HSE06 gives Cu2GeTeSe2 [Cc] a calculated band gap of 0.7 eV.